First-principles data

[r²SCAN+rVV10] orthorhombic CrO3 (Ama2), N on the O site (N_O) (site 2 of 3), 4.17% N-doped: total spin moment per cell = 1 Bohr magnetons, largest local spin magnetic moment μ_spin = 0.544 Bohr magnetons